Computed values

PtS2O8 in C2/m
functional: r²SCAN+D3(BJ)
lattice constant a: 9.697 Å
lattice constant b: 6.638 Å
lattice constant c: 4.549 Å

ScLa3O6 in #38
functional: HSE06
lattice constant a: 3.892 Å
lattice constant b: 9.420 Å
lattice constant c: 8.515 Å
density: 5.933 g/cm³
mean distance to the nearest neighbour: 2.245 Å
shortest distance between two atoms: 1.989 Å